Simulation summary

Task: estimate the DFT (r2SCAN) result for Sr2H3Br (P-3m1).
Answer: effective mass of electrons in the (001) plane 0.56 m0 and electron m* (∥ c) 0.49 m0

Q: What does r2SCAN+rVV10 give for C17H15N3 (P-1, no. 2)?
A: The effective mass m_n* for electrons 10° away from [110] is 2.7 m0, the conduction-band effective mass at 10° from the normal to the (001) plane is 2.9 m0 and the effective mass m_n* for electrons 5° away from [1−10] is 14 m0.

Task: estimate the r2SCAN+rVV10 result for Ba3ScAs3 (P2_1/c, no. 14).
Answer: electron effective mass along [010] 0.98 m0, conduction-band effective mass normal to the (001) plane 1.2 m0 and electron mass parallel to the a-axis 2.8 m0

Q: What does DFT (r2SCAN) give for AcNpO4 (C2/c, no. 15)?
A: The electron effective mass in a direction tilted 12 degrees from the c axis is 9.6 m0, the electron effective mass along [010] is 20 m0 and the electron effective mass at 12° from the normal to the bc plane is 23 m0.

Task: estimate the r2SCAN+rVV10 result for LiReO2F4 (P-42_1m, no. 113).
Answer: effective mass of electrons in the (001) plane 12 m0

Task: estimate the r2SCAN+rVV10 result for Rb3TbSb2Te6 (C2/m).
Answer: electron mass parallel to the a-axis 0.32 m0, electron effective mass along [010] 0.34 m0 and conduction-band effective mass normal to the (001) plane 5.0 m0

Task: estimate the DFT (r2SCAN) result for Bi(SeO3)Cl (Pnma, no. 62).
Answer: electron effective mass along [010] 0.77 m0, electron m* (∥ c) 1.2 m0 and electron mass parallel to the a-axis 1.6 m0

Task: estimate the r2SCAN+rVV10 result for TlBrF (Pm, no. 6).
Answer: electron effective mass along [010] 0.59 m0, conduction-band effective mass at 16° from the normal to the (001) plane 1.0 m0 and effective electron mass at 16° to the a direction 4.7 m0

Task: estimate the r2SCAN+rVV10 result for K2AuBi (Cmcm, no. 63).
Answer: electron m* (∥ c) 0.18 m0, electron mass parallel to the a-axis 0.64 m0 and electron effective mass along [010] 0.89 m0

Task: estimate the DFT (r2SCAN) result for CsTlTcF6 (P4_2nm, no. 102).
Answer: electron m* (∥ c) 35 m0

Q: What does r2SCAN+rVV10 give for Rb2LaCeTe4 (P2/m, no. 10)?
A: The electron effective mass along [010] is 13 m0 and the electron mass parallel to the a-axis is 33 m0.

Q: What does r2SCAN+rVV10 give for MoTe3 (P2_1/c, no. 14)?
A: The electron effective mass along [010] is 0.71 m0, the conduction-band effective mass at 13° from the normal to the (001) plane is 0.79 m0 and the effective electron mass at 13° to the a direction is 2.5 m0.

Q: What does DFT (r2SCAN) give for RbOsTeO6 (P312, no. 149)?
A: The effective mass of electrons in the (001) plane is 1.2 m0 and the electron m* (∥ c) is 44 m0.

Task: estimate the r2SCAN+rVV10 result for Fr2MnVS4 (C2/c, no. 15).
Answer: electron effective mass along [010] 0.96 m0 and electron mass parallel to the a-axis 35 m0

Task: estimate the r2SCAN+rVV10 result for C12H12CdN10O2 (P2_1/c, no. 14).
Answer: electron effective mass in a direction tilted 7 degrees from the c axis 3.8 m0, electron effective mass along [010] 4.7 m0 and electron effective mass at 7° from the normal to the bc plane 19 m0

Q: What does r2SCAN+rVV10 give for C6H9F6NdO9 (P-1, no. 2)?
A: The effective electron mass at 10° to the a direction is 2.0 m0, the electron effective mass in a direction tilted 9 degrees from the c axis is 2.4 m0 and the electron effective mass at 10° from the normal to the ac plane is 14 m0.